Simulation summary

When Cu2ZnGeTe4 [I-42m, #121] is calculated with HSE06, the computed smallest direct gap is 0.453 eV.

We ran GW (G0W0@PBEsol) on barium germanate [Amm2, #38] (constrained to the BaSiO3 lattice) and found that its computed smallest direct gap is 4.133 eV.

When W2Se3S [Cm, #8] (under biaxial strain of +1.5% in the (100) plane) is calculated with HSE06@PBE, the computed smallest direct gap is 1.924 eV.

When Al2AsP [P-4m2, #115] is calculated with PBE, the computed smallest direct gap is 1.426 eV.